Simulation summary

Cs3RbI4 in Im-3m by PBEsol -> single-crystal elastic constant C44 6.93 GPa, VRH Poisson's ratio 0.247, longitudinal wave velocity of the polycrystalline aggregate 2.267 km/s, isotropic aggregate VS 1.314 km/s, Debye temperature derived from elastic moduli 122.1 K